DFT (PBEsol) gives the Σ67 (776)[1-10] symmetric tilt grain boundary in bcc Mo (remark: the same calculation in r2SCAN missed its lab check) a GBE (grain boundary energy) of 2.056 J/m².